First-principles data

According to r2SCAN meta-GGA, Mn substituting for Cd (site 2 of 3) in MgCdS2 in P3m1 (1 in 9) has a total spin moment ms of the cell of 5 μB and a largest local spin magnetic moment μ_spin of 4.365 μB.

According to r²SCAN+rVV10, a Nb-for-vanadium substitution (Nb_V) in B2 VRu in Pm-3m, No. 221 (1 in 16) has a density of states N(E) averaged over approximately EF ± 0.4 eV of 1.414 states/eV per atom.

At the HSE06 hybrid DFT level, the (111) surface of vacancy-ordered double perovskite Cs2HfBr6 in Fm-3m (12.4 Å film) shows a computed min. direct gap of 4.618 eV.

At the DFT-LDA level, Sr2PdAl in R3m, No. 160 shows a density of states N(E) averaged over approximately EF ± 0.4 eV of 0.773 states/eV per atom.

At the rMS-RPBEl level, LaSc2Ga2(1 0 0) in I4/mmm, No. 139 (8.8 Å film) shows a vacuum work function of 2.86 eV.

At the DFT (PBEsol) level, CuAu5 in P2/m, No. 10 (remark: doubtful: the k-mesh, or the interpolation on it, may be too coarse) shows a unit-cell edge length a of 3.984 Å, a unit-cell parameter b of 4.054 Å, a c-axis lattice parameter of 6.310 Å and a mean nearest-neighbour distance of 2.780 Å.

At the r2SCAN meta-GGA level, TiGeO4(1 0 0) in C2/m, No. 12 (9.3 Å film) shows a surface energy σ of 1.30 J m⁻².

At the r2SCAN meta-GGA level, an In-for-Cd substitution (In_Cd) (site 1 of 3) in Cd3HgZn2S6 in P3m1, No. 156 (1 in 12) shows a substitution energy E_sub of 1.05 eV.